DFT results

Calculations on Cs3SrTlSn3 [P21/m] with r2SCAN meta-GGA yield an average volume per atom of 47 Å3/atom.

Calculations on Gd₂Os₂O₁₁ [I4/mmm] with r2SCAN meta-GGA yield an average volume per atom of 15 Å3/atom.